DFT results

NiRh14 (P42/mnm), double counting: fixed, kelvin: 600; r²SCAN+DMFT at 600 K with a fixed double counting, paramagnetic; paramagnet's gap by DMFT: 0.0 eV; mass enhancement by DMFT: 1.33
GaCo$_3$Nb$_2$ (No. 194), double counting: fixed, kelvin: 600; r²SCAN+DMFT at 600 K with a fixed double counting, paramagnetic; paramagnet's gap by DMFT: 0.0 eV; mass enhancement by DMFT: 1.36; electronic heat capacity coefficient γ by DMFT, per formula unit: 25.6 mJ/(mol K²)
Sn$_3$CoMn$_2$ (No. 65), double counting: fixed, kelvin: 600; r²SCAN+DMFT at 600 K with a fixed double counting, paramagnetic; paramagnet's gap by DMFT: 0.0 eV; paramagnet's largest lasting local moment along one axis by DMFT: 2.82 μB; largest instantaneous local moment along one axis by DMFT: 3.16 μB
full-Heusler FeCo$_2$Si, double counting: fixed, kelvin: 600; r²SCAN+DMFT at 600 K with a fixed double counting, paramagnetic; paramagnet's gap by DMFT: 0.0 eV; paramagnet's largest lasting local moment along one axis by DMFT: 2.46 μB; largest instantaneous local moment along one axis by DMFT: 2.69 μB
Ni$_2$Mn (No. 141), double counting: fixed, kelvin: 1000; r²SCAN+DMFT at 1000 K with a fixed double counting, paramagnetic; paramagnet's gap by DMFT: 0.0 eV; paramagnet's largest lasting local moment along one axis by DMFT: 3.36 μB; largest instantaneous local moment along one axis by DMFT: 3.56 μB
Mn$_3$O$_4$ (No. 141), double counting: following, kelvin: 600; r²SCAN+DMFT at 600 K, paramagnetic; paramagnet's gap by DMFT: 2.4 eV; paramagnet's largest lasting local moment along one axis by DMFT: 4.80 μB; largest instantaneous local moment along one axis by DMFT: 4.82 μB